{"formula": "Ta3GeN", "sg": "No. 63", "case": "neutral V_Ta center (17-fold site), 30-atom supercell, referenced to the pure elements", "xc": "PET-OMAD-S (machine-learned potential)", "formation energy [eV]": 1.61}
{"formula": "Ir2Cu3Al5", "sg": "C2/m", "case": "neutral Al vacancy (next to 5 Al, 4 Cu and 2 Ir), 30-atom cell, from the pure elements", "xc": "LDA", "remark": "doubtful: it includes the strain energy of another functional's geometry", "formation energy [eV]": 2.96}
{"formula": "Sr2Pd4GeAs3", "sg": "No. 115", "case": "neutral V_Pd center (site 1 of 3), 30-atom supercell, referenced to the pure elements", "xc": "r2SCAN+SOC", "remark": "doubtful: it includes the strain energy of another functional's geometry", "formation energy [eV]": 1.06}
{"formula": "LaRu2In2B", "sg": "No. 123", "case": "neutral V_Ru center, 24-atom supercell, referenced to the pure elements", "xc": "HSE06", "remark": "doubtful: it includes the strain energy of another functional's geometry", "formation energy [eV]": 2.19}
{"formula": "Ca4GaP", "sg": "No. 123", "case": "neutral Ga_P center, 24-atom supercell, referenced to the pure elements", "xc": "PBEsol", "formation energy [eV]": 2.54}
{"formula": "Mg3La4Ag", "sg": "P4/mmm", "case": "neutral La interstitial, 32-atom cell, from the pure elements", "xc": "PBEsol", "formation energy [eV]": 1.88}
{"formula": "Sc5RhAu4", "sg": "No. 123", "case": "neutral Sc_Au center (8-fold site), 40-atom supercell, referenced to the pure elements", "xc": "rMS-RPBEl", "remark": "doubtful: it includes the strain energy of another functional's geometry", "formation energy [eV]": 2.30}
{"formula": "YScSe2", "sg": "No. 160", "case": "neutral V_Se center (site 2 of 2), 28-atom supercell, referenced to the pure elements", "xc": "r2SCAN", "formation energy [eV]": 4.91}
{"formula": "Mg2LaZn4", "sg": "No. 139", "case": "neutral La_i center, 28-atom supercell, referenced to the pure elements", "xc": "HSE06", "remark": "doubtful: it includes the strain energy of another functional's geometry", "formation energy [eV]": 5.46}
{"formula": "In4Al2PAs5", "sg": "P3m1", "case": "neutral As vacancy (site 2 of 5), 36-atom cell, from the pure elements", "xc": "mBEEF", "remark": "doubtful: it includes the strain energy of another functional's geometry", "formation energy [eV]": 4.13}
{"formula": "Mg4LaZn8", "sg": "No. 12", "case": "neutral V_Zn center (site 2 of 4), 26-atom supercell, referenced to the pure elements", "xc": "r2SCAN+SOC", "remark": "doubtful: it includes the strain energy of another functional's geometry", "formation energy [eV]": 1.15}
{"formula": "NaIrS2", "sg": "No. 166", "case": "neutral Na_Ir center, 28-atom supercell, referenced to the pure elements", "xc": "PBEsol", "formation energy [eV]": 0.00}
{"formula": "V2Al", "sg": "No. 139", "case": "neutral vanadium-on-Al antisite, supercell of 27 atoms, under aluminum-rich conditions", "xc": "r2SCAN", "formation energy [eV]": 1.09}
{"formula": "PbCdSe2", "sg": "No. 160", "case": "neutral V_Cd center, 28-atom supercell, referenced to the pure elements", "xc": "HSE06", "remark": "doubtful: it includes the strain energy of another functional's geometry", "formation energy [eV]": 3.55}
{"formula": "Sr2PtPd3", "sg": "No. 166", "case": "neutral V_Pt center, 24-atom supercell, referenced to the pure elements", "xc": "r2SCAN", "formation energy [eV]": 2.39}
{"formula": "Zr3IrGa5", "sg": "P31m", "case": "neutral Ir-on-Zr antisite, 27-atom cell, from the pure elements", "xc": "PET-OMAD-S (machine-learned potential)", "formation energy [eV]": 2.28}